Computed values

Hf at the Y position adjacent to F at the O position in cubic yttria [Ia-3, cubic] (charge -1, spin 1/2, on the Y site with 6 O at a mean 2.28 Å, about C1 symmetry, nucleus: Y with 6 O at 2.24 to 2.39 Å, 3.77 Å from the atom with the most spin) was studied in HSE06, where its integrated spin magnetization in the atom's Voronoi volume equals 0.146 electrons, its s-projected spin magnetization within the atom's PAW sphere equals 0.006 electrons, its net p-electron spin within the atom's projector augmented-wave sphere equals 0.022 electrons, its d-projected spin magnetization within the atom's PAW sphere equals 0.067 electrons and its f-projected spin magnetization within the atom's PAW sphere equals 0.004 electrons.
the loss of F from Al(N(CH₃)₂)F* forming Al(N(CH₃)₂)* and F* over NiAl(100) (Al-terminated) was studied in rev-vdW-DF2, where its transition-state Al–F bond length for the bond being broken equals 3.33 Å, its abs(ν_imag) at the TS, rigid slab equals 95 cm-1 and its ZPE difference between transition state and initial state equals -0.02 eV.
Within rev-vdW-DF2, MoP adsorbed on Mo/N-terminated β-Mo2N(001) (remark: this method missed its lab check) is found to have a formation energy (reference species: Mo(s), PH₃(g), H₂(g)) of -0.53 eV.
Within ωB97M-V//r2SCAN+rVV10, the ligand transfer O* + Hhfac → O-H* + hfac*, which hands hfac to a top Si atom (originally bonded to 4 O) on a-SiO₂ carrying 1.4 free OH nm⁻² (simulation cell with a 1.45 nm² cross-section parallel to the surface) (remark: not checked against measurements; another Si also takes a fifth neighbour, which the equation doesn't show; one patch of a glass that a learned potential made; the site is in a strained three-membered ring; the surface is metastable, as it has a lower form) is found to have an E_product − E_reactants, with the surface in its lowest-energy form found of -1.64 eV.
an orthorhombic (Pca2_1) Hf₀.₅Zr₀.₅O₂(001) ferroelectric capacitor with Mo(110) electrodes at zero bias (8 cation planes, ordered alloy, bcc Mo strained to the film, abrupt single-domain model, polarization relative to cubic fluorite, pointing from bottom to top, one extra H atom between cation planes 4 and 5 from the bottom, one per 79 Å², neutral cell) was studied in LDA on r2SCAN+rVV10 geometries (remark: not checked against measurements; includes a change in the film far from the defect), where its formation energy of the added H, relative to H₂ at 0 K, uncorrected equals 0.88 eV.
Within LAK on r2SCAN geometries, an O atom (bonded to 4 In at 2.09 to 2.33 Å) in amorphous oxide with a metal composition of In:Ga:Zn = 3:2:1 (defect-free, melt-quenched sample 8) (remark: such values missed their lab check; a learned potential made the glass) is found to have a ¹⁷O quadrupolar coupling constant C_Q of 3.01 MHz.
Within rev-vdW-DF2, the dissociation of adsorbed CHCHCHCHCHC into adsorbed CHCCHCHCHC and H on the Al/Ru-terminated RuAl(110) surface is found to have a transition-state C–H bond length for the bond being broken of 1.36 Å, an abs(ν_imag) at the TS, rigid slab of 408 cm-1, a transition-state net Bader charge of the adsorbate of -1.77 e and a ZPE difference between transition state and initial state of -0.14 eV.
An O atom (neighbours Ga at 1.84 Å (which has 4 O), Zn at 1.87 Å (4 O), Zn at 1.99 Å (4 O); 2.63 Å from the defect) at an O vacancy (charge +2; the missing O was bonded to 1 Ga and 2 Zn; nearest metals Zn at 2.1 Å, Ga at 2.5 Å, Zn at 2.5 Å, Ga at 2.6 Å and Ga at 3.7 Å) in a-GaZnO (Ga:Zn = 1:2) (spectral broadening 1 eV, measured ZnO peak used as the energy calibration standard) was studied in LAK with a full core hole on r2SCAN geometries (remark: such values missed their lab check; a learned potential made the glass), where its O K-edge absorption onset at a cross section of 0.25 Mb equals 532.11 eV, its normalized first moment of the O K-edge XAS spectrum over 528–548 eV equals 538.56 eV, its X-ray absorption peak energy Ep (O K edge, 1st of 3 peaks) equals 533.6 eV, its O K-edge NEXAFS peak energy (2nd peak out of 3) equals 536.5 eV and its energy of the 3rd of 3 absorption maxima at the oxygen K edge equals 544.3 eV.
the homogeneous gas reaction in which SiH₂I₂ and BCl₃ swap ligands to yield SiHClI₂ and BHCl₂ was studied in CCSD(T)//ωB97X-D3(BJ) (remark: not checked against measurements), where its H(products) − H(reactants) at 298 K equals -15.6 kJ mol⁻¹.
an α-In₂Se₃-type monolayer of GaInSeTe₂ with Te-Ga-Se-In-Te stacking from the bottom (polar starting point (bottom metal in tetrahedra, top metal in octahedra), relaxed) was studied in HSE06 on r2SCAN+rVV10 geometries (remark: not checked against measurements), where its 2D sheet polarization normal to the plane (positive toward the top) equals -10.29 pC/m and its vacuum-to-vacuum electrostatic potential step (top minus bottom) equals -1.163 V.
single-atom Fe on H-saturated diamond(111) (one H per top-layer C) was studied in r2SCAN+rVV10, where its shortest adatom–H bond length at the global-minimum site equals 2.39 Å, its perpendicular height over the clean surface's highest atom, in the most favorable site equals 1.94 Å, its net atomic charge from Bader analysis at the most stable site equals 0.04 e and its unsigned Hirshfeld spin moment of the adatom in its ground-state adsorption site equals 3.89 Bohr magnetons.
An O atom (bonded to 4 In; 3.97 Å from the defect) at interstitial H (charge -1; as a hydroxyl; nearest metals Ga at 2.5 Å, In at 2.7 Å, In at 2.9 Å, In at 2.9 Å and In at 2.9 Å) in amorphous In-Ga-Zn oxide (In:Ga:Zn = 10:1:1) was studied in HSE06 on r2SCAN geometries (remark: such values missed their lab check; a learned potential made the glass; metals trap two of the electrons, and in HSE06 such forms are almost never as stable as charge +1; the sign means little, as η is near 1), where its ¹⁷O quadrupolar coupling constant C_Q equals 2.44 MHz.
The band of the skeletal bend at CH bonded to two C and Ru (mixed with the skeletal bend at Ru bonded to two C and 9 Ru; bend of CH bonded to two C and Ru; the higher in wavenumber of 2 such; one mode per cell) at the reacting site before the step C5H5* → C5H4* + H* (earlier: Cp is adsorbed alone) on clean Ru(0001) (cell covering 1.0 square nanometres) was studied in r2SCAN+rVV10 (remark: not checked against measurements), where its IIR per cell (E ⊥ surface) equals 0.0 km/mol.
Mn at the Ga position adjacent to Ca at the Ga position in wurtzite gallium nitride [P6₃mc, hexagonal] (charge 0, spin 3/2, about Cs symmetry, nucleus: Ca with 4 N at 2.21 to 2.29 Å, part of the defect, 3.17 Å from the atom with the most spin) was studied in PBEsol on HSE06 geometries, where its CQ(⁴³Ca) equals -1.57 MHz and its integrated spin magnetization in the atom's Voronoi volume equals 0.005 electrons.
the product complex of the gas-phase ligand exchange Cu(dmap)2 + SiH2I2 → Cu(dmap)I + SiH2IOCH(CH2N(CH3)2)(CH3) (doublet; dmap: 1-dimethylamino-2-propoxide) was studied in r2SCAN-D4//ωB97X-D3(BJ) (remark: not checked against measurements), where its relative enthalpy at 298 K (vs. separated reactants) equals -143.8 kJ mol⁻¹.
Within B3LYP-D4/C-PCM, F⁻ attack cleaving the Si-O bond of Si(C₂H₅)(CH₃)₂-OSiH₃, a cluster model of a silylated oxide or low-k film, in water (3 additional explicit water molecules, 1 M etchant, associative mechanism) (remark: this method missed its lab check) is found to have a ΔG at 25 °C from the lower to the upper of the two points defining the ωB97M-V barrier of 102.0 kJ mol⁻¹.
Within PBEsol ΔSCF on r2SCAN+rVV10 geometries, a C atom (bonded to N and 3 C) of intact adsorbed Ta(NtBu)(NEt2)3 on pristine β-Si₃N₄(0001) (coverage 0.67 × 10¹⁴ cm⁻²) (remark: its lab check passed, but had no case like this; the surface is metastable, as it has a lower form) is found to have a C 1s BE (vs. E_vac of the adsorbate-free surface, one-point calibration to experiment) of 291.93 eV.
The reaction NH3 → NH2* + H* (dissociative adsorption) on clean Cu(111) (cell cross-section 0.88 nm² parallel to the surface) was studied in transition-state theory on rev-vdW-DF2//r2SCAN+rVV10 (remark: r2SCAN+rVV10 missed its lab check on barriers), where its log10(rate/s⁻¹) per free site from the gas at 1 Torr, 100 °C equals -8.5, its log10(rate/s⁻¹) per free site from the gas at 1 Torr, 200 °C equals -6.1, its log10(rate/s⁻¹) per free site from the gas at 1 Torr, 300 °C equals -4.6, its log10(rate/s⁻¹) per free site from the gas at 1 Torr, 400 °C equals -3.4, its log k (base 10, s⁻¹) referenced to the adsorbed state, T = 100 °C equals -6.7 and its log k (base 10, s⁻¹) referenced to the adsorbed state, T = 200 °C equals -2.7.
Within B3LYP-D4/C-PCM, the first saddle point along the Si–N bond-breaking path for SiF₃-NHBH₂ (SiBN cluster model) + HF + H₃O⁺ in water (3 further explicit waters, etchant at 1 mol/L, its parts already together, associative path; at this point: Si-F forms and H transfer) is found to have an internuclear distance of the scissile Si–N bond to the leaving group of 1.705 Å, an imaginary frequency magnitude of 114 cm-1, a length of the forming Si–F bond of 2.317 Å and an angle θ between the incipient bond and the bond to the leaving group (LG) of 81 deg.
An O atom (bonded to 2 In and 1 Zn; 3.96 Å from the defect) at an O vacancy (charge 0; the missing O was bonded to 2 In and 2 Zn; nearest metals In at 1.8 Å, In at 1.9 Å, Zn at 2.0 Å, Zn at 2.6 Å and Ga at 3.7 Å) in amorphous oxide with a metal composition of In:Ga:Zn = 5:1:6 was studied in r²SCAN (remark: such values missed their lab check; a learned potential made the glass), where its ¹⁷O quadrupolar coupling constant C_Q equals 4.84 MHz and its ηQ equals 0.48.
Within r2SCAN+rVV10, I-covered Al(100) at a coverage of 0.8 I atoms/nm², starting from the clean surface (simulation cell with a 1.27 nm² cross-section parallel to the surface) is found to have a mean Bader charge of added I bonded to 2 Al of -0.73 e and a mean I-Al bond distance for added I coordinated to 2 Al of 2.804 Å.
Within LDA on r2SCAN+rVV10 geometries, an isolated slab with 6 metal-atom layers built from bulk P21/c ZrO₂ in the (111) orientation (bare, doped with 1 Al for Zr and 1 interstitial H per 49 Å² cell, dopants in the middle layers) (remark: not checked against measurements) is found to have a reaction energy for Al doping that consumes corundum and H₂O and yields monoclinic ZrO₂ of 1.007 eV per Al and a magnitude of the doping-induced change in the vacuum-level step of 0.16 eV.
I bound to the N vacancy in hafnium nitride [Fm-3m, cubic] was studied in r2SCAN+rVV10 on rescaled r2SCAN geometries (remark: not checked against measurements; the lowest interstitial has a host atom off its site, which may take a high barrier to reach; the small cell strains the interstitial, raising its energy; the small cell strains the trapped impurity, raising its energy), where its log10 of the vacancy concentration per host atom required to trap 50% of the I at 100 °C equals -77.9, its log10 of the vacancy concentration per host atom required to trap 50% of the I at 400 °C equals -42.7 and its log10 of the vacancy concentration per host atom required to trap 50% of the I at 800 °C equals -26.4.
Si at the Ga position adjacent to O at the As position in ZB gallium arsenide (charge +1, spin 1/2, about C1 symmetry, nucleus: Ga with 4 As at 2.45 to 2.46 Å, 4.08 Å from the atom with the most spin) was studied in DD-PBE0 on HSE06 geometries (remark: this charge is never the stable one; the isotropic part lacks core polarization), where its Fermi contact term for ⁶⁹Ga equals 104 MHz and its ⁶⁹Ga anisotropic hyperfine parameter b (A∥ = a + 2b) equals 4.98 MHz.
A C atom (in C4F2; bonded to 2 C, and to 3 Ta of the surface) of reacted hexafluorobutadiene (split into 4 × F (on Ta) and C4F2 (on Ta)) on clean Ta(110) (coverage 0.81 × 10¹⁴ cm⁻²) was studied in r2SCAN ΔSCF on r2SCAN+rVV10 geometries (remark: its lab check passed, but had no case like this; other products may be lower), where its binding energy of the C 1s photoemission line (zero at the Fermi level, calibrated using one measured line) equals 283.75 eV.
Within binary-encounter-Bethe (BEB) theory on Hartree-Fock orbitals with an ωB97M-V threshold, gaseous SnCl(OEt) (name: chloro(ethoxo)tin) (remark: this method missed its lab check) is found to have a σ_max (total electron-impact ionization) of 13.7 Å².
A free-standing wire, 0.95 nm across and running along [001], of titanium disilicide [Cmcm, orthorhombic] (modeled as a periodic Ti₆Si₁₂ cell of 18 atoms) was studied in PBEsol on rescaled r2SCAN geometries (remark: its moments gain little, and may vanish with more k-points), where its maximum atomic magnetic moment equals 0.00 Bohr magnetons.
W_Zn + H near the interface of amorphous Al₂O₃ on amorphous InGaZn₄O₇ (within non-crystalline Al₂O₃, 0.0 Å from interface no. 1) was studied in TASK (remark: one site in one model; shallow levels aren't counted; the passivant doesn't stay bonded at the defect; includes a wider rearrangement of the stack; its depth differs with its charge), where its q(EF = E_VBM), a-InGaZn₄O₇ equals 5 e and its stable charge state at the CBM of amorphous InGaZn₄O₇ equals 2 e.
A surface Hf atom (bonded to 7 O; 1.5 Å below the adsorbate-free surface's top heavy atom) beside intact adsorbed WCl6 on hydroxylated m-HfO₂(-111) slab with 2.3 singly coordinated and 2.3 bridge-bonded OH groups per nm² of surface (coverage 0.76 × 10¹⁴ cm⁻²) was studied in r2SCAN+rVV10 (remark: at best metastable, as a reacted form is lower; a bond of the surface opens), where its shortest Hf–O bond length equals 1.97 Å and its longest Hf–O bond length equals 2.23 Å.
Within r2SCAN+rVV10, the band of the Al-O stretch of O bonded to two Al and Hf (mixed with the Hf-O stretch of O bonded to two Al and Hf; one mode per cell) at the reacting site before the step O-H* + O-Hf(OH)3* → (O)2Hf(OH)2* + H2O (earlier: HfCl4 binds at O-H and loses Cl as HCl, then H2O replaces the grafted group's Cl with OH, releasing HCl (three times)) on hydroxyl-terminated α-Al₂O₃(0001) (15.3 μ-OH/nm²) (cell covering 1.4 square nanometres) is found to have a ⟨d⟩ of the stretching bonds of 1.801 Å, an axial component of the bond's Cartesian interatomic force constant of 10.0 eV/Å² and a relative contribution of the named vibration to the band of 50 %.
An O atom (bonded to 1 In and 2 Ga; 2.93 Å from the defect) at an O vacancy (charge 0; the missing O was bonded to 1 In, 2 Ga and 1 Zn; nearest metals Ga at 1.5 Å, Zn at 1.7 Å, Ga at 2.3 Å, In at 2.3 Å and Ga at 3.5 Å) in amorphous oxide with a metal composition of In:Ga:Zn = 1:4:1 was studied in r²SCAN (remark: such values missed their lab check; a learned potential made the glass), where its ¹⁷O quadrupolar coupling constant C_Q equals 5.71 MHz and its ηQ equals 0.55.
Within r2SCAN+rVV10, the reaction Ga-O + NH3 → Ga-NH2 + H-O of one molecule with one Ga-O bond in a-InGaZnO₄ (one bond selected for low product energy, r = 1.85 Å, CN(attacked Ga) = 5 O, CN(leaving O) = 1 Ga + 2 In, angles to the bond at the leaving atom 97° and 150°) (remark: a learned potential made the glass; other bonds change too; the attacked bond doesn't fully break; includes a lasting rearrangement of the glass) is found to have a transition-state ΔZPE with respect to the free molecule and the bare glass of 0.00 eV and a ΔZPE of reaction (vs. free molecule + bare glass) of 0.12 eV.